Task: estimate the rev-vdW-DF2 result for Ni_i (intralayer) in free-standing monolayer 2H-WSe<sub>2</sub> (remark: the same atoms are lower as another defect; not checked against measurements).
Answer: formation energy for charge state q = 0, with μ_Ni from face-centered cubic Ni 2.29 eV

Q: What does HSE06 hybrid DFT give for S-site F in free-standing 2H-MoS<sub>2</sub> single layer (remark: not checked against measurements)?
A: The formation energy for q = 0, chemical potentials from F<sub>2</sub> gas and α-S is -0.34 eV.

Task: estimate the HSE06 hybrid DFT result for free-standing 2H-WS<sub>2</sub> monolayer containing Y_W beside V_S (remark: a lower bound, as the guest's own compounds aren't counted; not checked against measurements).
Answer: W-rich formation energy for charge state q = 0, with yttrium supplied from its hcp metal 2.11 eV and S-rich formation energy for charge state q = 0, with yttrium supplied from its hcp metal 0.74 eV